First-principles data

FeNi2Cu [No. 160]
functional: EAM (force field)
C44: 50.76 GPa
Hill-averaged Poisson ratio: 0.319
longitudinal acoustic velocity (polycrystalline average): 5.106 km/s
polycrystalline shear wave velocity: 2.633 km/s
Debye temperature (elastic): 390.8 K

In2GaSb3 [No. 119]
functional: LDA
C44: 31.87 GPa
Hill-averaged Poisson ratio: 0.283
empirical-model Hv: 3.749 GPa
longitudinal acoustic velocity (polycrystalline average): 3.761 km/s
polycrystalline shear wave velocity: 2.069 km/s
Debye temperature (elastic): 216.9 K

In2ScAl2N5 [No. 160]
functional: PET-OMat-S (machine-learned potential)
C44: 48.45 GPa

AlB2N3 [P3m1]
functional: rVV10
C44: 5.40 GPa
Hill-averaged Poisson ratio: 0.245

GeSSe [No. 156]
functional: LDA
C44: 12.07 GPa

tungsten mononitride [No. 194]
functional: PET-OMat-S (machine-learned potential)
C44: 205.7 GPa

ZnMnSeTe [No. 166]
functional: PET-OMat-S (machine-learned potential)
C44: 24.17 GPa

Ga4TeSe3 [No. 164], P-3m1-type order, 17% pairs of dissimilar atoms
functional: PET-OMAD-S+D3(BJ) (machine-learned potential)
C44: 12.98 GPa
Hill-averaged Poisson ratio: 0.262